Computed values

SOGGA11-X run on BaZrPb₂O₆ (P4mm, tetragonal) finished: calculated band gap = 3.5 eV
r²SCAN+rVV10 run on Cu2MnHfS4 (I-42m), +2% biaxial strain in the (010) plane, other dimensions held finished: calculated band gap = 1.6 eV
DFT-HSE06 run on CaMg₃La₂Ir₄ (C222, orthorhombic) finished: calculated band gap = 0.0 eV
MVS run on Ag₂CdPbS₃Te (Cm, monoclinic) finished: calculated band gap = 0.0 eV
DFT (LDA) run on CuAu-ordered Ga2PAs (P-4m2), -1% biaxial strain in the (001) plane finished: calculated band gap = 1.1 eV; vs observed: unstrained GaP0.5As0.5 (alloy, F-43m): band gap 2.05 eV
DFT-r2SCAN run on AgCu2BiF8 (I-4), -1.2% uniaxial strain along [110] finished: calculated band gap = 0.0 eV
DD-RSH-CAM run on ScTaN2O (Fmmm) finished: calculated band gap = 1.7 eV
BEEF-vdW run on Mg2MnSe3 (Imm2) finished: calculated band gap = 1.4 eV
MGGAC run on LiBi₂NbO₆ (R3, rhombohedral), R3 ordered phase, 50% dissimilar pairs finished: calculated band gap = 2.8 eV
B3PW91 run on C₆F₈O₄ (P-1, triclinic), -3% uniaxial deformation along [100] finished: calculated band gap = 4.7 eV
revTPSS run on Cd₂Be₃S₅ (I-4m2, tetragonal) finished: calculated band gap = 2.5 eV
DFT-r2SCAN run on Fe₅Sn (C2/m, monoclinic), treated as non-magnetic finished: calculated band gap = 0.0 eV
DFT-r2SCAN run on Ba₂GeTe₄ (P2₁/m, monoclinic) finished: calculated band gap = 0.8 eV
DFT-HSE06 run on Mg₄HfTiO₈ (P-1, triclinic) finished: calculated band gap = 4.6 eV
DFT-PBEsol run on CeRu₂As₂ (I4/mmm, tetragonal), +2% (001) biaxial strain, out-of-plane dimension fixed finished: calculated band gap = 0.0 eV
DFT-HSE06 run on Pb₅SnSe₆ (C2/m, monoclinic) finished: calculated band gap = 0.6 eV
PBEsol+D3 run on sulfurous anhydride (P2₁, monoclinic) finished: calculated band gap = 2.0 eV
BEEF-vdW run on Co₅NiCu (I4mm, tetragonal) finished: calculated band gap = 0.0 eV
WC run on WTaCo₃Ir (R3m, rhombohedral) finished: calculated band gap = 0.0 eV
DFT-HSE06 run on RbKZnTe (F-43m, cubic) finished: calculated band gap = 2.3 eV
DFT (LDA) run on Hg₂Cd₄S₂Te₃Se (Cm, monoclinic) finished: calculated band gap = 0.0 eV
DFT-HSE06 run on KLiCrO₄ (I-4, tetragonal), +2% (001) biaxial strain, out-of-plane dimension fixed finished: calculated band gap = 4.6 eV
DFT-HSE06 run on Co₃Ni₃Pt₂ (Pmmm, orthorhombic) finished: calculated band gap = 0.0 eV
DFT-HSE06 run on NbCo₆Si₅ (Cmmm, orthorhombic), under 6 GPa finished: calculated band gap = 0.0 eV